First-principles data

[rVV10] ordered NbWS1.5Se2.5 in Pm, iodine-for-selenium substitution (site 1 of 5), substitution level 1/10: density of states within about 0.4 eV of the Fermi level = 0.412 states/eV per atom
[DFT (PBEsol)] InAg2BaSe4 in I-42m, (100) surface, 3.6 Å thick: work function = 5.8 eV